rev-vdW-DF2 run on gaseous MnC16H40O8Sb2, the monomer of Mn2(C8H20O4Sb)4, from the crystal with space group P-1, 1 formula unit per primitive cell finished: dipole moment = 0.60 D
ωB97X-D3(BJ) run on gaseous IrHCpI finished: dipole moment = 5.60 D
ωB97X-D3(BJ) run on gaseous Mo(CH3CH2O)Cl4 finished: dipole moment = 4.99 D
ωB97X-D3(BJ) run on gaseous TaH3(SiH3)Cp finished: dipole moment = 4.59 D
ωB97X-D3(BJ) run on gaseous B(CH3)2(SCH3) finished: dipole moment = 1.54 D
ωB97X-D3(BJ) run on gaseous triplet IrH2(CH3O)(PF3)3 (remark: a species has a lower, rearranged form; a species is a high-lying triplet, not what would really form) finished: dipole moment = 2.56 D
ωB97M-V without VV10//ωB97X-D3(BJ) run on gaseous ScCl2(NiPr2), name: dichloro(diisopropylamido)scandium finished: dipole moment = 4.53 D
rev-vdW-DF2 run on gaseous Hf(C6H6NO)2(OiPr)2 (C6H6NO has SMILES Cc1cccc([O-])n1), from the crystal with space group P21/c, 8 formula units per primitive cell, hypothetical packing copied from the Ti analogue finished: dipole moment = 3.14 D, mean Hf-O bond length = 2.021 Å, mean Hf-N bond length = 2.347 Å
ωB97X-D3(BJ) run on gaseous MoH(OOSi(OSiH3)3)Cp2 finished: dipole moment = 5.23 D
rev-vdW-DF2 run on gaseous CaMg(hmds)4, from the crystal with space group P-1, 2 formula units per primitive cell, an ordered model of a disordered crystal finished: dipole moment = 2.69 D, mean Mg-N bond length = 2.081 Å, mean Ca-N bond length = 2.416 Å, mean bridged Ca-Mg distance = 3.199 Å
ωB97X-D3(BJ) run on gaseous quintet CoH2(NH2)(PF3)3 (remark: a species has a lower, rearranged form; a species is a high-lying quintet, not what would really form) finished: dipole moment = 2.97 D
rev-vdW-DF2 run on gaseous Ta2(C3H9NSi)2(NMe2)6 (C3H9NSi has SMILES C[Si](C)(C)[N-2]), from the crystalline phase in P-1 with Z_prim = 6 finished: dipole moment = 0.99 D, mean Ta-N bond length = 2.041 Å, mean bridged Ta-Ta distance = 3.164 Å
ωB97X-D3(BJ) run on gaseous ScBrI2 finished: dipole moment = 0.19 D
ωB97X-D3(BJ) run on gaseous Rh(OH)3 finished: dipole moment = 3.78 D
ωB97X-D3(BJ) run on gaseous Mo(SiH3O)(acac)2(OH), acac: acetylacetonate finished: dipole moment = 4.51 D
ωB97X-D3(BJ) run on gaseous SiF2(CH2CH3)2 finished: dipole moment = 2.47 D